BaSrSiS4 (space group Pnma) by r2SCAN meta-GGA => volume 25.0 Å³/atom
AgAu4Sn (space group C2) by r2SCAN meta-GGA => volume 18.4 Å³/atom